crystal; space group; functional; result
RbGaO2; I-42d; r²SCAN shifted to the HSE06 gap; "ordinary refractive index at 589 nm 1.74; refractive index along the c axis at 589 nm 1.72"
LaMg3Bi3; P63/m; r²SCAN shifted to the HSE06 gap+SOC; "ordinary refractive index at 589 nm 3.16; refractive index along the c axis at 589 nm 3.40"
CsCdRhBr6; P312, no. 149; r²SCAN+rVV10 shifted to the HSE06 gap; "ordinary refractive index at 589 nm 2.02; refractive index along the c axis at 589 nm 1.96"
Sr6Nb2O11; P1, no. 1; r²SCAN shifted to the HSE06 gap; "n(589 nm) at 42° from the a axis 1.96; RI at 589 nm (vibration direction 14° from b) 1.97; refractive index approximately perpendicular to (001) at a wavelength of 589 nm 1.98"
CaMgSc4O8; R3m, no. 160; r²SCAN shifted to the HSE06 gap; "ordinary refractive index at 589 nm 1.93; refractive index along the c axis at 589 nm 1.89"
Mg(NH3)2Cl2; Imma, no. 74; r²SCAN+rVV10 shifted to the HSE06 gap; "refractive index along the a axis at 589 nm 1.65; RI at 589 nm (along b) 1.61; refractive index along the c axis at 589 nm 1.65"
K2TlPaSe4; P2/m, no. 10; r²SCAN+rVV10 shifted to the HSE06 gap; "RI at 589 nm (almost normal to the bc plane) 2.37; RI at 589 nm (along b) 2.72; refractive index at 589 nm at 9° to the c axis 2.94"
RaMg2Sb2; P-3m1; r²SCAN+rVV10 shifted to the HSE06 gap; "ordinary refractive index at 589 nm 3.96; refractive index along the c axis at 589 nm 4.32"